Calculations on Hg3SbBr3 in Pm with r2SCAN+rVV10 yield an in-plane electron effective mass of 0.11 m_e, a density of states effective mass for electrons of 0.20 m_e, an effective conduction band density of states (300 K) of 2.3e+18 per cm³, a splitting between the lowest and second-lowest conduction bands of 0.86 eV, a mh* of 0.19 m_e and an in-plane mh* of 0.13 m_e.
With r2SCAN+U+rVV10, we obtain for I₄MoOTl in C2 an in-plane electron effective mass of 2.8 m_e, a density of states effective mass for electrons of 6.5 m_e, an effective conduction band density of states (300 K) of 4.1e+20 per cm³, an E(next same-spin CB) − E(lowest CB) of 0.03 eV, a mh* of 1.1 m_e and an in-plane mh* of 1.0 m_e.
Calculations on Cl₃FNp in C2/m with r2SCAN+rVV10 yield an in-plane electron effective mass of 4.6 m_e, a density of states effective mass for electrons of 3.8 m_e, an effective conduction band density of states (300 K) of 1.9e+20 per cm³, an E(next same-spin CB) − E(lowest CB) of 0.18 eV, an exchange splitting between the conduction band minima of the two spin channels of 0.86 eV and a mh* of 6.6 m_e.
With r2SCAN+rVV10, we obtain for Na2H2P2O7·6H2O in C2/c an in-plane electron effective mass of 0.53 m_e, a density of states effective mass for electrons of 0.52 m_e, an effective conduction band density of states (300 K) of 9.3e+18 per cm³, a splitting between the lowest and second-lowest conduction bands of 1.01 eV, a mh* of 15 m_e and an in-plane mh* of 36 m_e.